| Crystal | Symmetry | Case | Functional | Result |
|---|---|---|---|---|
| Ga1 Ge1 Na1 | P63/mmc | - | GGA-PBEsol | G_H 23.76 GPa; Hill-averaged Young's modulus 57.88 GPa; elastic tensor component C11 133.1 GPa; elastic tensor component C12 36.96 GPa; elastic tensor component C13 5.98 GPa |
| S1 Sc2 Se2 | Immm | - | r2SCAN0 | theoretical direct gap E_g,dir 2.861 eV |
| ScPtPd2 | P4/mmm | at 5 GPa | GGA-PBEsol | lowest optical phonon frequency at Γ (imaginary shown as negative) 137.5 cm-1 |
| Sn3PbO8 | Pm | - | r²SCAN | directionally averaged hole effective mass (harmonic mean) 1.934 m_0; maximum zone-centre vibrational frequency of the computational cell 640.9 cm-1; E_mix (ref. PbO2 and SnO2, both Pnma) 11.37 meV/atom |